When gaseous GaCl2(OMe) (name: dichloro(methoxo)gallium) is calculated with ωB97M-V//ωB97X-D3(BJ) (remark: not checked against measurements), the vertical ionization potential is 10.80 eV, the adiabatic ionisation energy is 10.00 eV, the vertical electron affinity EA_v is 0.07 eV, the EA_adiab is 1.53 eV and the anion vertical electron detachment energy (VEDE) is 3.09 eV.
We ran transition-state theory with Eckart tunneling on PW6B95-D3(BJ)//ωB97X-D3(BJ) on the bimolecular gas-phase exchange AlF3 + SiH2Cl2 → AlClF2 + SiH2ClF (remark: not checked against measurements; overstated, as the saddle lies below the reactants) and found that its decadic logarithm of the reaction rate constant in cm³ per molecule per second at 100 °C in the high-pressure limit is -11.7, its decadic logarithm of the reaction rate constant in cm³ per molecule per second at 200 °C in the high-pressure limit is -12.3, its decadic logarithm of the reaction rate constant in cm³ per molecule per second at 300 °C in the high-pressure limit is -12.6 and its decadic logarithm of the reaction rate constant in cm³ per molecule per second at 400 °C in the high-pressure limit is -12.7.